When ZrTi2O (Cmmm) is calculated with DFT (r2SCAN), the resistivity at 300 K of a square wire 8 nm wide in r2SCAN, with any correction for spin-orbit coupling is 31.8 μΩ cm, the Drude lifetime of the electrons at 300 K in r2SCAN, with any correction for spin-orbit coupling is 13.2 fs, the phonon-limited resistivity at 77 K by Ziman's formula in r2SCAN, with any correction for spin-orbit coupling is 2.59 μΩ cm, the plasma energy in r2SCAN, with any correction for spin-orbit coupling is 3.64 eV, the rise of the phonon-limited resistivity with temperature at 300 K in r2SCAN, with any correction for spin-orbit coupling is 0.403 % per K and the ratio of the highest to the lowest resistivity by direction in r2SCAN, with any correction for spin-orbit coupling is 1.85.